r2SCAN+rVV10 predicts that the band of the Hf-N stretch of NH2 bonded to Hf (the lower in wavenumber of 2 such; one mode per cell) at the reacting site before the step N-HfCl(NH2)2* + NH3 → N-Hf(NH2)3* + HCl (earlier: HfCl4 binds at N-H and loses Cl as HCl, then NH3 replaces the grafted group's Cl with NH2, releasing HCl (twice)) on (0001) face of beta-Si$_{3}$N$_{4}$ carrying 6.0 NH$_{2}$ sites and 6.0 NH sites per nm² (1.5 nm² cell) has a mean length of the stretching bonds of 2.133 Å and a Cartesian force constant between the bond's two atoms (along the bond) of 10.2 eV/Å².